{"formula": "orthorhombic TiW₂", "sg": "Cmmm, No. 65", "xc": "DFT-PBE", "lattice constant a [Å]": 3.172, "lattice constant b [Å]": 13.47, "lattice constant c [Å]": 4.523, "density [g/cm³]": 14.28, "mean distance to the nearest neighbour [Å]": 2.707, "shortest distance between two atoms [Å]": 2.690}
{"formula": "tetragonal KNa₂BN₂", "sg": "I4/mmm, No. 139", "case": "Zn replacing Na (ZnNa), 1 of 10 replaced", "xc": "DFT (r2SCAN)", "lattice constant a [Å]": 4.278, "lattice constant c [Å]": 9.942, "mean distance from the doped site to its 4 nearest neighbours [Å]": 2.105, "change in volume per atom [%]": 0.313}
{"formula": "monoclinic ordered Hf₀.₂Zr₀.₄Ti₀.₄N", "sg": "C2/m, No. 12", "case": "Ta replacing Zr (TaZr), 25% Ta-doped", "xc": "DFT-PBEsol", "lattice constant a [Å]": 10.33, "lattice constant b [Å]": 3.112, "lattice constant c [Å]": 7.617, "mean distance from the doped site to its 6 nearest neighbours [Å]": 2.195, "change in volume per atom [%]": -1.291}
{"formula": "monoclinic MgZn₂O₃", "sg": "P2₁, No. 4", "xc": "DFT-PBE", "lattice constant a [Å]": 3.296, "lattice constant b [Å]": 5.266, "lattice constant c [Å]": 8.677}
{"formula": "rhombohedral ordered Sc₀.₈In₀.₂N", "sg": "R3̄m, No. 166", "case": "C replacing N (CN) (site 3 of 3), 1 of 15 replaced", "xc": "DFT (r2SCAN)", "lattice constant a [Å]": 3.228, "lattice constant c [Å]": 39.24, "mean distance from the doped site to its 6 nearest neighbours [Å]": 2.283, "change in volume per atom [%]": 0.803}
{"formula": "Zr2CN", "sg": "R-3m", "case": "Cl substituting for N, 1 in 7", "xc": "DFT-PBEsol", "lattice constant a [Å]": 3.295, "lattice constant c [Å]": 16.17, "mean distance from the doped site to its 6 nearest neighbours [Å]": 2.516, "change in volume per atom [%]": 3.167}
{"formula": "monoclinic CaLa₅", "sg": "C2/m, No. 12", "xc": "DFT-PBE", "lattice constant a [Å]": 19.59, "lattice constant b [Å]": 3.753, "lattice constant c [Å]": 6.556, "density [g/cm³]": 5.367, "mean distance to the nearest neighbour [Å]": 3.703, "β of the conventional cell [°]": 109.4}
{"formula": "trigonal ordered Ge₀.₈₇₅Si₀.₁₂₅", "sg": "P3m1, No. 156", "xc": "DFT-PBEsol", "lattice constant a [Å]": 3.989, "lattice constant c [Å]": 13.08}
{"formula": "tetragonal KNa₂AsO₄", "sg": "I4̄2m, No. 121", "xc": "DFT (r2SCAN)", "lattice constant a [Å]": 5.728, "lattice constant c [Å]": 7.247, "density [g/cm³]": 3.128, "mean distance to the nearest neighbour [Å]": 1.984, "shortest distance between two atoms [Å]": 1.698}
{"formula": "trigonal Sn₂PtS₄Se₂", "sg": "P3̄m1, No. 164", "case": "P replacing S (PS) (next to 3 Sn), 1 of 16 replaced", "xc": "rev-vdW-DF2", "lattice constant a [Å]": 3.726, "lattice constant c [Å]": 16.27, "mean distance from the doped site to its 3 nearest neighbours [Å]": 2.601, "change in volume per atom [%]": -2.554}
{"formula": "tetragonal ZrSeF₂", "sg": "P4/mmm, No. 123", "case": "Ti replacing Zr (TiZr), 1 of 8 replaced", "xc": "DFT-PBE", "lattice constant a [Å]": 4.173, "lattice constant c [Å]": 5.120, "mean distance from the doped site to its 4 nearest neighbours [Å]": 2.014, "change in volume per atom [%]": -2.015}
{"formula": "TiCu₂", "case": "(001)-oriented film, ca. 9 Å thick, in the ordered crystal's own setting", "xc": "DFT-PBEsol", "lattice constant a [Å]": 4.511, "lattice constant b [Å]": 7.869, "mean distance to the nearest neighbour [Å]": 2.539, "height between the outermost atoms [Å]": 6.606}